With HSE06 + SOC, we obtain for holes in BiInTe3 in P2_1/m, monoclinic a Seebeck coefficient at 600 K (doping 1e+18 per cm³) of -79 μV/K, a Seebeck coefficient at 600 K (doping 1e+19 per cm³) of 145 μV/K, a Seebeck coefficient at 600 K (doping 1e+20 per cm³) of 216 μV/K and a Seebeck coefficient at 600 K (doping 1e+21 per cm³) of 80 μV/K.